Formula, Symmetry, Functional, Result
VPaI₆, "P3̄1m, trigonal", r2SCAN+U+rVV10, effective density of valence states at 300 K 8e+20 per cm³; distance to the next valence band of its spin 1.01 eV; distance to the valence top of the other spin 1.30 eV
ULi₂Cs₃Br₉, "P3̄m1, trigonal", r2SCAN+U, effective density of valence states at 300 K 7.7e+19 per cm³; distance to the next valence band of its spin 0.05 eV; distance to the valence top of the other spin 0.16 eV
UBi₂NaSe₆, "R3, rhombohedral", r2SCAN+rVV10, effective density of valence states at 300 K 1.2e+19 per cm³; distance to the next valence band of its spin 0.12 eV; distance to the valence top of the other spin 0.00 eV
CaTiVP₃O₁₂, "Cc, monoclinic", r2SCAN+U, effective density of valence states at 300 K 5.1e+20 per cm³; distance to the next valence band of its spin 0.00 eV; distance to the valence top of the other spin 1.69 eV
V₅CuK₄O₁₅Cl, "P4, tetragonal", r²SCAN, effective density of valence states at 300 K 2.1e+20 per cm³; distance to the next valence band of its spin 1.33 eV; distance to the valence top of the other spin 0.50 eV
Na3LiU3S8, R-3m, r²SCAN, effective density of valence states at 300 K 4.6e+20 per cm³; distance to the next valence band of its spin 0.00 eV; distance to the valence top of the other spin 1.27 eV
LiCm₅S₈, "I4̄, tetragonal", r²SCAN, effective density of valence states at 300 K 1.2e+19 per cm³; distance to the next valence band of its spin 0.23 eV; distance to the valence top of the other spin 0.18 eV
OsRb₂Cs₃O₆, "C2/m, monoclinic", r²SCAN, effective density of valence states at 300 K 4.2e+20 per cm³; distance to the next valence band of its spin 1.70 eV; distance to the valence top of the other spin 1.48 eV
SrRuO4Cl, P-1, r²SCAN, effective density of valence states at 300 K 4e+20 per cm³; distance to the next valence band of its spin 0.01 eV; distance to the valence top of the other spin 1.13 eV
IrRuF₆, "R3̄, rhombohedral", r²SCAN, effective density of valence states at 300 K 1.6e+21 per cm³; distance to the next valence band of its spin 0.00 eV; distance to the valence top of the other spin 0.25 eV
CrHgBr₃, "R3̄, rhombohedral", r2SCAN+U+rVV10, effective density of valence states at 300 K 1.7e+19 per cm³; distance to the next valence band of its spin 1.36 eV; distance to the valence top of the other spin 0.02 eV
SnMnZnF₆, "P3̄1c, trigonal", r2SCAN+U, effective density of valence states at 300 K 5.3e+19 per cm³; distance to the next valence band of its spin 0.29 eV; distance to the valence top of the other spin 0.59 eV
MnFe₃Cr₂P₆O₂₄, "P1, triclinic", r2SCAN+U, effective density of valence states at 300 K 4.2e+20 per cm³; distance to the next valence band of its spin 0.69 eV; distance to the valence top of the other spin 0.73 eV
CuLi₆B₄O₁₀, "P1̄, triclinic", r²SCAN, effective density of valence states at 300 K 6e+20 per cm³; distance to the next valence band of its spin 0.80 eV; distance to the valence top of the other spin 0.36 eV
Cs2LaCeS4, P-3m1, r2SCAN+rVV10, effective density of valence states at 300 K 1.2e+21 per cm³; distance to the next valence band of its spin 2.06 eV; distance to the valence top of the other spin 2.08 eV
FeMnKCl₆, "P312, trigonal", r2SCAN+U+rVV10, effective density of valence states at 300 K 5e+20 per cm³; distance to the next valence band of its spin 0.00 eV; distance to the valence top of the other spin 0.92 eV
Mg₇Eu₆H₂₆, "C2/m, monoclinic", r²SCAN, effective density of valence states at 300 K 6.8e+20 per cm³; distance to the next valence band of its spin 0.00 eV; distance to the valence top of the other spin 2.64 eV
CdCr2SeS3, Imm2, r²SCAN, effective density of valence states at 300 K 2.4e+20 per cm³; distance to the next valence band of its spin 0.00 eV; distance to the valence top of the other spin 0.06 eV
cobalt(III) phosphate, "Pca2₁, orthorhombic", r2SCAN+U, effective density of valence states at 300 K 1.6e+21 per cm³; distance to the next valence band of its spin 0.00 eV; distance to the valence top of the other spin 0.02 eV
MoTl₃F₇, "Cm, monoclinic", r2SCAN+U, effective density of valence states at 300 K 6.5e+19 per cm³; distance to the next valence band of its spin 0.12 eV; distance to the valence top of the other spin 1.23 eV
K₂Co₃(SO₄)₃(OH)₂·2H₂O, "Cmc2₁, orthorhombic", r2SCAN+U, effective density of valence states at 300 K 9.2e+20 per cm³; distance to the next valence band of its spin 0.00 eV; distance to the valence top of the other spin 0.02 eV
UK₂Br₄F₂, "C2/m, monoclinic", r2SCAN+U, effective density of valence states at 300 K 7.6e+19 per cm³; distance to the next valence band of its spin 0.23 eV; distance to the valence top of the other spin 0.87 eV
Mg30MnCrO32, P4/mmm, r2SCAN+U, effective density of valence states at 300 K 5.5e+20 per cm³; distance to the next valence band of its spin 1.73 eV
RuSm₆O₁₂, "R3̄, rhombohedral", r²SCAN, effective density of valence states at 300 K 2.9e+20 per cm³; distance to the next valence band of its spin 0.03 eV; distance to the valence top of the other spin 0.26 eV